Computed values

DFT (PBEsol) run on Ca2PtAu (Amm2), neutral Ca vacancy (next to 3 Au and 4 Pt), 24-atom cell finished: DOS within ~0.4 eV of EF = 0.339 states/eV per atom
PET-OMat-S (machine-learned potential) run on Ir3CoTa4Ge4 (Pm) finished: E_form = -0.43 eV/atom
DFT (PBEsol) run on CuThKS3 (Cmcm), neutral sulfur-site vacancy (6-fold site), 36 atoms/cell finished: largest displacement magnitude among host-lattice atoms = 0.058 Å
DFT (PBEsol) run on CaCuO2 (P4/mmm), In substituting for Ca, 1 in 8 finished: energy of substitution = 3.43 eV
SevenNet-l3i5 (machine-learned potential) run on Y2CN2O2 (P6_3/mmc), silicon at the carbon position, on 1 of 6 sublattice sites finished: energy of substitution = 2.07 eV
hybrid DFT (HSE06) run on MnLiNaI4 (I-4) finished: E_form = -1.25 eV/atom
DFT (LDA) run on Mg3Y3Ir2Zn (P31m), Zr substituting for Y, 1 in 9 finished: DOS within ~0.4 eV of EF = 0.664 states/eV per atom
PBEsol+DMFT run on FeMnCaSi2 (I-4m2), aluminum at the iron position, on 1 of 5 sublattice sites finished: largest lasting magnetic moment of any d shell in the paramagnetic regime = 2.500 Bohr magnetons, max. instantaneous d moment = 2.931 Bohr magnetons
DFT (r2SCAN) run on NiPd3Fe2 (C2/m) finished: speed of sound (longitudinal, polycrystalline) = 5.205 km/s, transverse sound velocity vt of the polycrystalline aggregate = 2.600 km/s, θD from elastic constants = 364.7 K
DFT (r2SCAN) run on ordered Mg0.75Cd0.25S0.5Se0.5 (Cmm2), neutral selenium-on-sulfur antisite, 32-atom cell, chemical potentials of the pure elements finished: ΔEf = 0.29 eV
rSCAN run on Ag3ScCa2 (P4/mmm), palladium at the silver position (13-fold site), 16.7% Pd doping (remark: doubtful: the k-mesh, or the interpolation on it, may be too coarse) finished: DOS within ~0.4 eV of EF = 0.631 states/eV per atom
v2-sregTM run on In5Ga2Sb7 (F222), Hg substituting for In (site 3 of 3), 1 in 15 finished: DOS within ~0.4 eV of EF = 0.419 states/eV per atom
DFT (PBEsol) run on FeKCl4 (P2_1/c) finished: E_form = -1.25 eV/atom
DFT (PBEsol) run on SnAgNd (P6_3mc), (11-20) surface, t_film = 4.7 Å finished: mean distance to the closest neighbouring atom = 2.852 Å, distance between the top and bottom atomic planes of the slab = 2.464 Å, shortest nearest-neighbor distance = 2.825 Å
DFT (PBEsol) run on ordered GaP0.125As0.5Sb0.375 (Cm), neutral antimony-on-gallium antisite (site 5 of 8), 32-atom cell, chemical potentials of the pure elements finished: ΔEf = 1.79 eV
MACE-MPA-0 (machine-learned potential) run on Tc2P3 (C2/m), (100) surface, t_film = 5.1 Å finished: E_surf = 0.94 J m-2
DFT (r2SCAN) run on Pd4Pt2Y2B (I4/mmm) finished: DOS within ~0.4 eV of EF = 0.342 states/eV per atom
AM05 run on NiK2Cl4 (I4/mmm), (001) surface, t_film = 15.0 Å finished: magnetization M = 0.04 μ_B/atom
DFT (r2SCAN) run on Ca2Au9Sn (C2/m), Cd substituting for Au (6-fold site), 1 in 27 (remark: doubtful: two programs disagree under PBEsol) finished: energy of substitution = -0.12 eV
hybrid DFT (HSE06) run on PtFe3 (I4/mmm) (remark: doubtful: it includes the strain energy of another functional's geometry) finished: E_form = -0.21 eV/atom
DFT (r2SCAN) run on NiTa2O6 (P42/mnm), Cr substituting for Ni, 25% Cr finished: length of lattice vector a = 4.724 Å, c = 9.086 Å, mean dopant–neighbour distance over the 6 closest atoms = 2.028 Å, relative variation of the volume per atom = -0.142 %
MACE-MPA-0 (machine-learned potential) run on Ni2PdCoFe2 (C2/m) finished: softest optical mode frequency at q = 0 (negative if unstable) = 110.8 1/cm
hybrid DFT (HSE06) run on MnFrO6At (P312), neutral francium self-interstitial, 27-atom cell, chemical potentials of the pure elements (remark: not the ground state; doubtful: it includes the strain energy of another functional's geometry) finished: ΔEf = -1.71 eV
DFT (LDA) run on RuLiF6 (P312) finished: calculated largest energy gap near the Fermi level = 0.630 eV, calculated energy gap between occupied and unoccupied states = 0.630 eV